| formula | symmetry | case | theory | remark | result |
|---|---|---|---|---|---|
| C54 TiSi2(001) under a thin melt-quenched Ta layer | - | layer of 26 atoms per nm², mean of 2 samples, 157 Å² surface cell, with a the shortest axis and c the longest | r2SCAN + Boltzmann transport | this method missed its lab check on pure metals; a learned potential made the layer; the bare face reconstructs in this cell; so thin a layer can crystallize, which makes the result depend on the cell | diffuse scattering fraction 1 - p (0 for specular scattering) 0.823; thickness-normalized surface resistivity contribution, Δρ·t per surface, thick film, current-direction average 13.52 μΩ cm nm; thickness-normalised excess resistivity Δρ·d for one surface of a thick film, current in the [100] direction 15.04 μΩ cm nm; thickness-normalised excess resistivity Δρ·d for one surface of a thick film, current in the [010] direction 11.99 μΩ cm nm |
| amorphous multicomponent oxide with In, Ga and Zn cations in a mole ratio of 1:1:2 | - | O atom (bonded to 1 In and 3 Zn; 3.86 Å from the defect) at interstitial H (charge +1; as a hydroxyl; nearest metals Zn at 2.2 Å, Zn at 2.5 Å, In at 2.6 Å, In at 2.8 Å and In at 2.8 Å) | DFT-r2SCAN | not checked against measurements; a learned potential made the glass; without the cell's charged background, about 0.2 eV higher per unit of positive charge; with the core hole its sign may differ | O 1s XPS binding energy shift (initial-state approximation) referenced to the mean of all O sites in the defect-free film -0.24 eV; initial-state O 1s core-level shift (CLS) from the same atom's binding energy in the pristine structure 0.13 eV |
| BaSnO3 (perovskite) | - | (001)-oriented film under -3% biaxial strain, space group I4/mcm, pseudocubic axes with a ≤ b, single domain, 0 K, constant strain | DFT (LDA) | not checked against measurements | ΔD/(ε_0 ΔE) normal to the film between E = ±1 MV/cm 22.0; change in out-of-plane polarization from 0 to 1 MV/cm 1.86 μC/cm2; energy density ∫E dP on charging to 1 MV/cm along the surface normal 0.94 J/cm³ |
| MoOI2* dissociation to MoOI* + I* on O/Mo(110) with 10.7 O atoms/nm² | - | supercell area of 1.12 nm² | harmonic transition-state theory on rev-vdW-DF2 | this method missed its lab check on clean surfaces' barriers; the layer rearranges into a higher form than its reference, and a lower one may exist; the layer has a lower arrangement that the search missed; the barrier may be too high, as the path starts above the reactants' lowest state; no saddle, and the path may rise further | lg(k_rev/s⁻¹) at 300 °C, site-normalised, unit coverages -9.2 |
| gas-phase dissociation Mg(SMe)2⁻ → Mg(SMe) + SMe⁻ | - | - | ωB97M-V//ωB97X-D3(BJ) | not checked against measurements | energy change on dissociation at 0 K 2.22 eV |
| ZrNiSi | Pnma | relaxed using the r2SCAN functional, b the shortest axis and c the longest | PBEsol + Boltzmann transport with a constant mean free path | not checked against measurements | orbital MR (B ⊥ I, Bλ = 100 T nm, three-axis average) 3.2 %; orbital MR (B ⊥ I, Bλ = 1000 T nm, three-axis average) 100 %; longitudinal Lorentz-force magnetoresistance Δρ/ρ_0 (three-axis mean, B × mean free path = 100 T nm) 1.0 %; longitudinal Lorentz-force magnetoresistance Δρ/ρ_0 (three-axis mean, B × mean free path = 1000 T nm) 13 % |
| gas-phase dissociative ionization e⁻ + FeCp(SiH3)(CO)2 → FeCp(CO)2 + SiH3⁺ + 2 e⁻ | - | - | B2GP-PLYP-D3(BJ)//ωB97X-D3(BJ) | not checked against measurements; the double hybrid and the other functionals disagree; spin-contaminated | thermodynamic threshold (T = 0 K) 11.45 eV |
| SiO2 on (111) silicon | - | O atom (bonded to 2 Si at 1.59 to 1.78 Å with an angle of 120°; 2.3 Å from the defect's centre; 5.8 Å into the amorphous SiO2 from the interface) at interstitial H (charge -1; 6.0 Å into the amorphous SiO2 from the interface) in a stack | r2SCAN ΔSCF on HSE06 geometries | atoms' shifts narrowly missed their lab check; one small model of the interface | change in the same atom's O 1s binding energy on introducing the defect -2.54 eV |